Calculated properties

With LDA, we obtain for GaN<sub>3</sub>ScY (space group P3m1) (remark: doubtful: it includes the strain energy of another functional's geometry) a formation energy of -1.5 eV/atom.
Calculations on NaLi₂Sc₃N₃Cl₃ (space group Cm) (+2.4% biaxial strain in the (010) plane) with AM05 yield a calculated band gap of 3.4 eV.